Computed values

formula, case, theory, remark, quadrupole coupling C_Q of ⁷¹Ga [MHz], field-gradient asymmetry η
"a-InGaZnO4 (low density, 5.53 g/cc)", "Ga atom (bonded to 4 O; 2.67 Å from the defect) at interstitial H (charge -1; as a hydroxyl; nearest metals Ga at 2.4 Å, Zn at 2.5 Å, Ga at 2.7 Å, In at 2.9 Å and Zn at 3.0 Å)", r2SCAN, "such values missed their lab check; a learned potential made the glass; metals trap two of the electrons, and in HSE06 such forms are almost never as stable as charge +1; includes a lasting rearrangement of the glass", -16.3, 0.63